{"compound": "Sc4MgRh2Zn", "space_group": "R-3m, #166", "method": "r²SCAN", "reflectivity for light of wavelength 450 nm [%]": 40, "reflectivity for light of wavelength 550 nm [%]": 36, "reflectivity for light of wavelength 633 nm [%]": 37, "reflectivity for light of wavelength 650 nm [%]": 38}
{"compound": "Ca3LaIn4", "space_group": "R-3m, #166", "method": "r²SCAN", "reflectivity for light of wavelength 450 nm [%]": 63, "reflectivity for light of wavelength 550 nm [%]": 62, "reflectivity for light of wavelength 633 nm [%]": 62, "reflectivity for light of wavelength 650 nm [%]": 61}